Simulation summary

| Crystal | Symmetry | System | Theory | Shortest oxygen-tungsten distance [Å] | Distance between the O atom and the closest W site of the perfect lattice [Å] |
|---|---|---|---|---|---|
| W | Pm-3n, no. 223 | interstitial O, most favorable position, O 5-fold coordinated by W | r2SCAN | 2.01 | 1.79 |